First-principles data

1. reaction Ru(cyclo[C(C(CH3)2)CHCHC(CH3)CHCH])(tmm)* → Ru(tmm)* + cyclo[C(C(CH3)2)CHCHC(CH3)CHCH]* on Ru(0001), tmm: trimethylenemethane: r2SCAN+rVV10//rev-vdW-DF2 (remark: the same calculation in rev-vdW-DF2 missed its lab check) energy barrier for the surface reaction from the adsorbed initial state 0.84 eV
2. SiHF3* dissociation to SiHF2* + F* on Si-terminated PtSi(011) (cell axes ordered b < a < c): RPBE//rev-vdW-DF2 (remark: the reactant is unbound in this method, so this means little) energy barrier for the surface reaction from the adsorbed initial state 1.10 eV
3. splitting of an adsorbed H2 molecule into 2 H adatoms on Si-precovered Mo(321), Si coverage 16.2 nm⁻², lateral cell area: 1.11 nm²: RPBE//rev-vdW-DF2 energy barrier for the surface reaction from the adsorbed initial state 0.78 eV, reverse activation energy relative to the separately adsorbed products 0.97 eV, transition-state energy relative to the gas-phase reactant 0.82 eV
4. the reaction CHC* → C2* + H* on N-terminated ε-TaN(10-11): r2SCAN+rVV10//rev-vdW-DF2 (remark: the same calculation in rev-vdW-DF2 missed its lab check) energy barrier for the surface reaction from the adsorbed initial state 0.95 eV
5. Cl transfer from adsorbed SiClOH to the Mo/Si-terminated tetragonal MoSi2(110) surface to give SiOH* and Cl*: RPBE//rev-vdW-DF2 energy barrier for the surface reaction from the adsorbed initial state 0.15 eV
6. reaction Co(CH3NC(CH3)NCH2)(Me-amd)* → Co(Me-amd)* + CH3NC(CH3)NCH2* on Al/Co-terminated CoAl(110), Me-amd: N,N'-dimethylacetamidinate: rev-vdW-DF2 (remark: this method missed its lab check; only an estimate, as no saddle converged) energy barrier for the surface reaction from the adsorbed initial state 0.43 eV
7. reaction HCl* → Cl* + H* on Ni/Si-terminated NiSi(111) precovered with 3.5 Cl per nm², lateral cell area: 1.16 nm²: rev-vdW-DF2 (remark: this method missed its lab check on clean surfaces' barriers) energy barrier for the surface reaction from the adsorbed initial state 0.33 eV, transition-state energy relative to the gas-phase reactant 0.06 eV, ΔETS relative to the clean surface (gas-phase reference for both) 0.28 eV
8. *CH3CH → *CH3C + *H over Ir(211): r2SCAN+rVV10//rev-vdW-DF2 (remark: the same calculation in rev-vdW-DF2 missed its lab check) energy barrier for the surface reaction from the adsorbed initial state 0.31 eV
9. the reaction TaH2(Cp)* → TaH2* + (Cp)* on Si-terminated TaSi2(10-12): optB88-vdW//rev-vdW-DF2 (remark: the same calculation in rev-vdW-DF2 missed its lab check; the surface itself rearranges; the path may rise further; the barrier may be far too high, as the path may not begin at the reactant's lowest pose; only an estimate, as no saddle converged) energy barrier for the surface reaction from the adsorbed initial state 2.60 eV
10. the reaction CH3NC(CH2)NCH2* → CH3NC(CH2)N* + CH2* on Si-terminated NiSi2(111): RPBE//rev-vdW-DF2 energy barrier for the surface reaction from the adsorbed initial state 1.20 eV
11. reaction Al(iPr-amd)(C2H5)* → Al(iPr-amd)* + C2H5* on Al-terminated θ-CuAl2(001), iPr-amd: N,N'-diisopropylacetamidinate: r2SCAN+rVV10//rev-vdW-DF2 (remark: the same calculation in rev-vdW-DF2 missed its lab check; the saddle has no imaginary mode on a rigid slab) energy barrier for the surface reaction from the adsorbed initial state 0.59 eV
12. chlorine abstraction from adsorbed Al(Me-amd)Cl by the aluminum/nickel-terminated (110) face of NiAl to leave Al(Me-amd) and Cl on the surface, Me-amd: N,N'-dimethylacetamidinate: RPBE//rev-vdW-DF2 (remark: the top lies below the separated reactants or products) energy barrier for the surface reaction from the adsorbed initial state 0.16 eV